Computed values

tetragonal WSBr4 in I4
functional: optB86b-vdW
calculated band-gap energy: 1.22 eV